DFT results

hexagonal AgLuPb [P-62m], (10-10) face, top layer half a plane of Ag, then Pb and, on the other side, top layer half a plane of Ag, then AgLuPb / r2SCAN / average surface formation energy 1.05 J/m2 / mean tensile surface stress averaged over in-plane directions 1.0 N/m
ZnBeTe2 [Pmn21], interstitial Be / r²SCAN+rVV10 with HSE06 band edges / no. of unpaired e⁻ (charge +2) 0.00 / no. of unpaired e⁻ (charge +1) 1 / no. of unpaired e⁻ (charge 0) 0.00 / no. of unpaired e⁻ (charge -1) 1 / no. of unpaired e⁻ (charge -2) 0.00
Sc0.133Al0.867N [P6_3mc], disordered solid solution / HSE06 / calculated fundamental gap including spin–orbit effects 5.32 eV
tetragonal Nd10S19 [P4_2/n], sulfur-site bromine (Br_S), at (0.25, 0.25, 0.25) on Wyckoff site 2a, growth optimized to form this defect / r²SCAN with HSE06 band edges / defect formation energy E^f for a mid-gap Fermi level 0.28 eV
orthorhombic CaGeO3 perovskite, (010) face, top layer CaO, then O, from the bulk band edges / r2SCAN / E_vac − E_CBM 1.53 eV
orthorhombic B2Fe [Pnma], (110) face, top layer B, then FeB / r2SCAN / outward relaxation of surface B atoms relative to the slab center -0.51 Å
tetragonal Cu9Sn4Sr [I4/mcm], (001) face, top layer 2 Cu, then 2 Sn / r2SCAN / work function 4.49 eV
RbFeS2 [Immm], (001) surface, ending in Rb over S, from the bulk band edges / r²SCAN+rVV10 / E_vac − E_CBM 2.83 eV
rock-salt HRb [Fm-3m], rubidium-site cadmium (Cd_Rb), in equilibrium with the competing phases the host would decompose into / r²SCAN+rVV10 with HSE06 band edges / defect formation energy E^f for a mid-gap Fermi level 1.01 eV
tetragonal GeIn2Se [I-42d], germanium self-interstitial (Ge_i), at the allowed chemical potentials that minimize its formation energy / r²SCAN+rVV10 with HSE06 band edges (remark: further charges may be stable) / formation energy E_f of the defect with charge +4 for a Fermi level at the top of the valence band 2.02 eV / formation energy E_f of the defect with charge +2 for a Fermi level at the top of the valence band 1.04 eV / formation energy E_f of the defect with charge +1 for a Fermi level at the top of the valence band 1.51 eV / formation energy E_f of the defect with charge 0 for a Fermi level at the top of the valence band 2.00 eV
trigonal BaF6GaIn [P3m1], gallium-site silicon (Si_Ga), at the allowed chemical potentials that minimize its formation energy / r²SCAN with HSE06 band edges / defect formation energy E^f for a mid-gap Fermi level 1.11 eV
monoclinic AsCa2NZn [P2_1/m], (001) face, top layer Ca, then As / r2SCAN / height of occupied surface states above the valence-band maximum (VBM) 0.13 eV / empty surface state depth below E_C 0.19 eV / mean in-plane tensile surface stress 0.1 N/m